DFT results

Formula	Symmetry	System	Method	Remark	E$_{vac}$ − E$_{VBM}$ [eV]
CsDyCdTe3	Cmcm	(010) surface	r2SCAN+rVV10	4f levels left out	2.87
FeCrTeO$_{6}$	P4$_{2}$nm, #102	(110) surface	DFT (r2SCAN)	-	6.80
Mg$_{2}$ZnN$_{2}$	I4/mmm, #139	(110) surface	DFT (r2SCAN)	-	4.46
Ga$_{4}$GeSb$_{2}$Se	I-42m, #121	(102) surface	r2SCAN+rVV10	-	4.92
K$_{2}$SnS$_{3}$	P-1, #2	(101) surface	DFT (r2SCAN)	-	5.32
LiBeBO$_{3}$	P2$_{1}$/c, #14	(010) surface	DFT (r2SCAN)	-	6.85
BaIn4Se7	Pc	(010) surface	r2SCAN+rVV10	-	5.85
La$_{2}$NBr$_{2}$F	Ibam, #72	(010) surface	r2SCAN+rVV10	-	6.32
Sc$_{2}$V$_{3}$O$_{8}$	C2/m, #12	(31-1) surface	DFT (r2SCAN)	-	4.42
ZnBe$_{2}$Te$_{3}$	Cc, #9	(010) surface	r2SCAN+rVV10	-	5.44
TaNbO4	C2/m	(001) surface	DFT (r2SCAN)	-	5.51
Hf$_{2}$(CN$_{2}$)N$_{2}$	P-3m1, #164	(01-11) surface	r2SCAN+rVV10	-	5.76
BiInSe	Pnma	(001) surface	r2SCAN+rVV10	-	5.32
Pb2MoO5	C2/m	(11-1) surface	DFT (r2SCAN)	-	5.26
Na$_{2}$Lu$_{2}$B$_{2}$TeO$_{10}$	P2$_{1}$/c, #14	(010) surface	DFT (r2SCAN)	-	5.89
BaGd$_{2}$O$_{4}$	Pnma, #62	(001) surface	DFT (r2SCAN)	-	4.62
Sb$_{2}$Te$_{3}$	C2/m, #12	(001) surface	r2SCAN+rVV10	-	5.13
Sc2Se3	Fddd	(010) surface	r2SCAN+rVV10	-	5.60
pyrite-type GeO$_{2}$	-	(111) surface	DFT (r2SCAN)	-	8.04
Rb$_{2}$In$_{2}$As$_{2}$O	C2/m, #12	(001) surface	r2SCAN+rVV10	-	3.56
SrSn(PO$_{4}$)$_{2}$	C2/c, #15	(311) surface	DFT (r2SCAN)	-	7.53
MgBe$_{2}$N$_{2}$	P-3m1, #164	(10-11) surface	r2SCAN+rVV10	-	4.14
spinel CdCr$_{2}$O$_{4}$	Fd-3m, #227	(100) surface	r2SCAN+U	-	4.25
ordered Ga$_{0.5}$Al$_{0.5}$Cl$_{2}$	P2$_{1}$/c, #14	(001) surface	DFT (r2SCAN)	-	7.50